Zr$_{3}$GeO$_{8}$ in Cmmm, #65, neutral missing Zr atom ($\mathrm{v_{Zr}}$) (site 1 of 2), 24-atom supercell, referenced to the pure elements / PBEsol / formation energy 16.0 eV
TiRuIr$_{2}$O$_{8}$ in Pmmm, #47, neutral Ru-on-Ir antisite defect ($\mathrm{Ru_{Ir}}$) (site 2 of 2), 24-atom supercell, referenced to the pure elements / LDA (remark: doubtful: it includes the strain energy of another functional's geometry) / formation energy -0.8 eV
ordered ZnSe$_{0.25}$Te$_{0.75}$ in Amm2, #38, neutral Te-on-Se antisite defect ($\mathrm{Te_{Se}}$), 32-atom supercell, referenced to the pure elements / PET-OMat-S (machine-learned potential) / formation energy 0.3 eV
InGa$_{5}$As$_{5}$Sb in P3m1, #156, neutral Sb-on-Ga antisite defect ($\mathrm{Sb_{Ga}}$) (site 5 of 5), 36-atom supercell, referenced to the pure elements / LDA / formation energy 2.0 eV
ZrSSe in P3m1, neutral S vacancy (site 1 of 3), 36-atom cell, from the pure elements / PBE+D3(BJ) / formation energy 3.9 eV
ordered Bi$_{2}$S$_{1.5}$Te$_{1.5}$ in P1, #1, neutral missing S atom ($\mathrm{v_{S}}$) (site 2 of 3), 30-atom supercell, referenced to the pure elements / PBE+D3(BJ) / formation energy 2.2 eV
AlInGa2S6 in R3, neutral In-on-Ga antisite (site 1 of 2), 30-atom cell, from the pure elements / r2SCAN (remark: doubtful: it includes the strain energy of another functional's geometry) / formation energy 0.1 eV
Al2AsSb in R3m, neutral As vacancy, 28-atom cell, from the pure elements / PBE / formation energy 3.7 eV
ordered Mg$_{0.5}$Zn$_{0.5}$O in P-4m2, #115, neutral H interstitial ($\mathrm{H_{i}}$), 32-atom supercell, referenced to the pure elements / PBE (remark: doubtful: it includes the strain energy of another functional's geometry) / formation energy 2.1 eV
TaWB$_{2}$ in R-3m, #166, neutral missing B atom ($\mathrm{v_{B}}$), 28-atom supercell, referenced to the pure elements / PET-MAD-S 1.6 (machine-learned potential) / formation energy 0.5 eV
ordered Hf$_{0.25}$Ti$_{0.75}$O$_{2}$ in P-4m2, #115, neutral missing Hf atom ($\mathrm{v_{Hf}}$), 48-atom supercell, referenced to the pure elements / SevenNet-0 (machine-learned potential) / formation energy 15.4 eV
ordered In$_{0.25}$Ga$_{0.75}$S in P3m1, #156, neutral missing S atom ($\mathrm{v_{S}}$) (site 4 of 4), 32-atom supercell, referenced to the pure elements / r2SCAN (remark: doubtful: it includes the strain energy of another functional's geometry) / formation energy 3.3 eV
Cd$_{6}$SSe$_{5}$ in P3m1, #156, neutral S-on-Se antisite defect ($\mathrm{S_{Se}}$) (site 4 of 5), 36-atom supercell, referenced to the pure elements / PET-OMat-S+D3(BJ) (machine-learned potential) / formation energy -0.3 eV
WMoCuAl5 in Cmmm, neutral Cu vacancy, under +1.5% of biaxial strain in the (110) plane (on the ordered crystal's own axes), 32-atom cell, from the pure elements / PET-OMat-S (machine-learned potential) / formation energy 1.4 eV
BaPbNb$_{2}$O$_{6}$ in P4/mmm, #123, neutral missing O atom ($\mathrm{v_{O}}$) (site 2 of 2), 30-atom supercell, referenced to the pure elements / MACE-MPA-0 (machine-learned potential) / formation energy 4.5 eV
ordered ZrGe$_{0.5}$Si$_{0.5}$O$_{4}$ in I-4, #82, neutral interstitial O ($\mathrm{O_{i}}$), 24-atom supercell, referenced to the pure elements / MACE-MPA-0 (machine-learned potential) / formation energy 2.2 eV
PbSi$_{5}$C$_{6}$ in P3m1, #156, neutral Si-on-C antisite defect ($\mathrm{Si_{C}}$) (site 1 of 6), 36-atom supercell, referenced to the pure elements / MACE-MPA-0 (machine-learned potential) / formation energy 3.5 eV
antifluorite diberyllium boride in Fm-3m, #225, neutral missing Be atom ($\mathrm{v_{Be}}$), in the beryllium-rich limit, using a cell of 48 atoms / MS2 (remark: doubtful: it includes the strain energy of another functional's geometry) / formation energy 2.6 eV
rock-salt CsCl in Fm-3m, neutral Cs vacancy, 32-atom cell, Cs-rich / RPBE (remark: doubtful: it includes the strain energy of another functional's geometry) / formation energy 4.8 eV
Nb$_{3}$CN$_{2}$ in P-6m2, #187, neutral missing Nb atom ($\mathrm{v_{Nb}}$) (next to 6 N), 24-atom supercell, referenced to the pure elements / SCAN (remark: doubtful: it includes the strain energy of another functional's geometry) / formation energy 4.0 eV
ordered Si$_{0.5}$Ge$_{0.5}$ in Pmma, #51, neutral Si-on-Ge antisite defect ($\mathrm{Si_{Ge}}$), in the germanium-rich limit, using a cell of 32 atoms / rSCAN (remark: doubtful: it includes the strain energy of another functional's geometry) / formation energy 0.0 eV
ordered In$_{0.5}$Al$_{0.5}$As$_{0.5}$Sb$_{0.5}$ in Pmm2, #25, neutral missing Sb atom ($\mathrm{v_{Sb}}$), 32-atom supercell, referenced to the pure elements / PBE+D3(BJ) (remark: doubtful: it includes the strain energy of another functional's geometry) / formation energy 2.6 eV
ordered Hf$_{0.25}$Zr$_{0.75}$O$_{2}$ in Pmm2, #25, neutral missing O atom ($\mathrm{v_{O}}$) (site 6 of 6), 24-atom supercell, referenced to the pure elements / MACE-MPA-0 (machine-learned potential) / formation energy 5.7 eV
β-silicon nitride in P6$_{3}$/m, #176, neutral O interstitial ($\mathrm{O_{i}}$), in the silicon-rich limit, using a cell of 28 atoms / SevenNet-l3i5 (machine-learned potential) / formation energy 1.8 eV